Calculated properties

Formula	Symmetry	Case	Functional	Remark	Electron affinity [eV]
Ba4 Bi1 I5(100) surface	Immm	10.3 Å thick film	HSE12s	-	2.19
Cl2 I4 Rb2 Zr1(001) surface	C2/m	19.2 Å thick film	r2SCAN meta-GGA	-	3.53
Cl4 Cs1 Cu2 Tl1(100) surface	I222	11.1 Å thick film	DFT-LDA	-	2.84
Cd2 O1 Se1(110) surface	I-42d	5.9 Å thick film	r2SCAN+D4	-	4.31
As4 Fe1(010) surface	C2/m	11.2 Å thick film	HSE12s	-	4.88
Cu1 F4 Pb1(010) surface	C2/m	11.5 Å thick film	BEEF-vdW	doubtful: the cells may differ in a second way, such as a distortion that only some of them made, so their differences needn't come from the stated change	6.83
silver aluminate(10-10) surface	P6_3/mmc	12.5 Å thick film	r2SCAN+SOC	-	3.77
Br2 F1 Y1	P6_3/mmc	nanosheet, thickness of 3 layers	N12	-	3.40
H1 Mg1 N1(110) surface	Ama2	5.3 Å thick film	HISS	-	2.05
Se10 Sn4 Ti1	C2/m	nanosheet, thickness of 2 layers	r2SCAN meta-GGA	-	5.69
Li1 Rb2 S4 V1(010) surface	Fddd	6.5 Å thick film	DFT-LDA	-	3.24
Cs2MoO2S2	C2/c	(001) surface, 8.7 Å film	r2SCAN meta-GGA	-	2.94